DFT results

Crystal; System; Functional; Remark; Ge–Si(leaving group) Wiberg bond index; IAO partial charge of the central Ge [e]; Intrinsic atomic orbital (IAO) charge of the departing silicon [e]; Ge-O WBO (bond being formed)
the transition state in the aqueous cleavage of the Ge-Si bond of GeH(SiH3)(OH)-SiH3 (a cluster model of SiGe) by acid hydrolysis with H3O⁺; "3 further explicit waters, etchant at 1 mol/L, direct path with no adduct; at this point: Ge-O forms, Ge-Si breaks and H transfer"; ωB97M-V/SMD//B3LYP-D4; a structure keeps a stray imaginary mode; 0.14; 0.94; -0.14; 0.62